{"formula": "Cl substituting for Al at the Σ3 (112)[11̄0] symmetric tilt grain boundary in IrAl with the CsCl structure", "case": "1 solute atom per 0.88 nm²", "xc": "r²SCAN", "remark": "not checked against measurements", "segregation energy at the most stable site, relative to a substitutional site in bulk IrAl (negative = favorable segregation) [eV]": -1.12}